First-principles data

| crystal | space group | system | theory | remark | result |
|---|---|---|---|---|---|
| Cs2SeF4Cl2 | I4/m | - | DFT (r2SCAN) | without LO-TO splitting | highest optical phonon frequency at Γ 493 cm-1 |
| KGaGeSeS3 | P1 | - | DFT (PBEsol) | - | lowest ω_opt(Γ) (< 0 if imaginary) 50.32 cm-1 |
| AsCaCdSbSr | Cmc21 | -2% uniaxial strain along [100] | DFT (r2SCAN) | - | lowest ω_opt(Γ) (< 0 if imaginary) 52.05 cm-1 |
| Ti2N (dititanium nitride) | P-3m1 | +3.6% shear strain between [11-20] and [1-100] | DFT (PBEsol) | without LO-TO splitting | highest optical phonon frequency at Γ 626 cm-1 |
| As3In6P2Sb | Pmm2 | - | hybrid DFT (HSE06) | - | calculated smallest direct gap 0.269 eV |
| BN3Ti4 | Pm-3m | - | LAK | - | DOS within ~0.2 eV of E_F 0.341 states/eV per atom |
| GaInN6Sc4 | P2/m | - | PET-OMat-S (machine-learned potential) | - | E_f -1.24 eV per atom |
| AlGe2O7Sc | C2 | - | DFT (r2SCAN) | - | lowest ω_opt(Γ) (< 0 if imaginary) 46.84 cm-1; direction-averaged optical dielectric constant 3.476; n_∞ (orientational average) 1.864 |
| PbCl4 (lead(IV) chloride) | I-42m | at 4.5 GPa | HSE06+D3 | - | calculated smallest direct gap 2.718 eV |
| V8Cr3W | C2/m | - | MACE-MPA-0 (machine-learned potential) | - | B_0 228 GPa |
| ZnSnP2 (zinc tin phosphide) | P-4m2 | +1% biaxial strain in the (001) plane | DFT (r2SCAN) | - | lattice strain perpendicular to the (001) planes -0.998 % |
| PdY | Cmcm | - | rMS-RPBEl | - | atomic volume 22.6 Å^3/atom |